As₃Mg₂Ni₄P (Amm2)
functional: r2SCAN
remark: doubtful: the cell and its end members may not have kept one structure
energy of mixing from MgNi2P2 and MgNi2As2 in the I4/mmm structure: -0.356 meV/atom